Within transition-state theory on HSE06-D3(BJ)//r2SCAN+rVV10, the reaction [C4H9S]* + HfCp(OMe)3 → OMe* + [C4H9S]Hf(C5H5)(OMe)2 (HfCp(OMe)3 = (cyclopentadienyl)trimethoxohafnium) at a full inhibitor layer of butanethiol (bound by BuSH + OH* → C4H9S* + H2O; 3.3 per nm²) on amorphous HfO₂ film surface with an areal OH density of 6.7/nm² (at a gas pressure of 10 Pa, in a 1.19 nm² simulation cell) (remark: not checked against measurements; from a constrained structure, not a true saddle; in the adsorbed product the ligand only bridges to the surface; one patch of a glass that a learned potential made; with estimated vibrations) is found to have a log10 of the site-normalised net rate (s⁻¹) at 150 °C, parallel reactions not considered of -2.9, a log10 of the site-normalised net rate (s⁻¹) at 250 °C, parallel reactions not considered of -3.8 and a log10 of the site-normalised net rate (s⁻¹) at 350 °C, parallel reactions not considered of -4.3.